HSE06 gives Al4YZn [P-3m1] a density of states within about 0.4 eV of the Fermi level of 0.399 states/eV per atom.

r2SCAN gives VTaC2 [P4mm] a density of states within about 0.4 eV of the Fermi level of 0.451 states/eV per atom.

r²SCAN+rVV10 predicts that ZnMgNi3W [I4/mmm] has a density of states within about 0.4 eV of the Fermi level of 0.514 states/eV per atom and an energy of mixing from WNi3Zn2 and WNi3Mg2 in the P4/mmm structure of -12.83 meV/atom.

BLYP gives Y6Pd2LiZn3 [I4mm] (on the lattice of Y6Pd2LiAg3) a density of states within about 0.4 eV of the Fermi level of 0.780 states/eV per atom.